1. hexagonal CrCsF$_{4}$ (P$\bar{6}$2m): r²SCAN+U formation energy -3.12 eV per atom
2. rhombohedral YLiS$_{2}$ (R$\bar{3}$m): r²SCAN+rVV10 formation energy -2.14 eV per atom
3. orthorhombic FeMnLa$_{2}$Si$_{4}$ (Amm2): r2SCAN formation energy -0.61 eV per atom
4. cubic Os$_{2}$Ti$_{2}$Ba$_{3}$O$_{12}$ (Pn$\bar{3}$m): r2SCAN formation energy -2.54 eV per atom
5. tetragonal WBaO$_{4}$ (P4/nbm): PBE0 formation energy -2.66 eV per atom; vs experimental value: WBaO4 (I41/a): formation enthalpy -407.7 kcal/mol (298 K)
6. hexagonal CuKPo (P6$_{3}$/mmc): PBE formation energy -0.42 eV per atom
7. triclinic WLuO$_{4}$Cl (P$\bar{1}$): r²SCAN+rVV10 formation energy -2.83 eV per atom
8. Rb2Te2 (Immm): r²SCAN+rVV10 formation energy -0.95 eV per atom
9. tetragonal ordered Sn$_{0.25}$Si$_{0.75}$S$_{2}$ (I$\bar{4}$): r²SCAN+rVV10 formation energy -0.66 eV per atom
10. trigonal AgI$_{2}$ (P$\bar{3}$m1): r²SCAN+rVV10 formation energy -0.11 eV per atom
11. trigonal NdLiSe$_{2}$ (P3m1): r²SCAN+rVV10 formation energy -1.89 eV per atom
12. ilmenite TiNiO$_{3}$ (R$\bar{3}$): r2SCAN formation energy -2.48 eV per atom; vs experimental value: formation enthalpy -1202.4 kJ/mol (298 K)
13. tetragonal GdKTe$_{4}$ (P4/nbm): PBE formation energy -0.95 eV per atom
14. ZnSc2O4 (Fd-3m): r2SCAN formation energy -3.18 eV per atom
15. rhombohedral K$_{2}$Te$_{7}$ (R$\bar{3}$): r²SCAN+rVV10 formation energy -0.45 eV per atom
16. MgHfF6 (P312): PBE0 formation energy -3.86 eV per atom
17. Li3Fe2O5 (P-1): r²SCAN+U formation energy -1.81 eV per atom
18. monoclinic WAlO$_{4}$ (C2/m): r2SCAN formation energy -2.71 eV per atom
19. TlTe3 (P4/mbm): r²SCAN+rVV10 formation energy -0.08 eV per atom
20. hexagonal Al$_{3}$FeZr$_{3}$Si$_{2}$ (P$\bar{6}$2m): r2SCAN formation energy -0.64 eV per atom
21. tetragonal GaAu$_{2}$ScSi (I4mm): r2SCAN formation energy -0.43 eV per atom
22. orthorhombic ZnPd$_{2}$Zr (Pmma): r2SCAN formation energy -0.70 eV per atom
23. GdU2O6 (Imm2): r²SCAN+U formation energy -3.71 eV per atom
24. tetragonal Ba$_{2}$AgTeO$_{6}$ (I4/m): PBE formation energy -1.65 eV per atom
25. KOsMoBr6 (P3m1): r2SCAN formation energy -0.69 eV per atom
26. tetragonal SnMg$_{4}$BaSb$_{2}$ (P4/mmm): HSEsol formation energy -0.65 eV per atom
27. rhombohedral Bi$_{2}$Pt$_{4}$K (R$\bar{3}$m): r²SCAN+rVV10 formation energy -0.22 eV per atom
28. hexagonal Co$_{6}$ScLuB$_{4}$ (P6/mmm), treated as non-magnetic: r2SCAN formation energy -0.44 eV per atom
29. monoclinic WO$_{2}$ (P2$_{1}$/c): r²SCAN+U formation energy -1.98 eV per atom; vs experimental value: formation enthalpy -589.9 kJ/mol, or -2.038 eV/atom (298 K)
30. trigonal BaK$_{2}$Po$_{2}$ (P$\bar{3}$m1): r2SCAN formation energy -1.37 eV per atom
31. cubic RhHo (Pm$\bar{3}$m): PBE formation energy -0.88 eV per atom; vs experimental value: formation enthalpy -174 kJ/mol, or -0.904 eV/atom (298 K, high temperature calorimetry)
32. trigonal AlSi$_{4}$C$_{4}$N (P3m1): HSEsol formation energy -0.55 eV per atom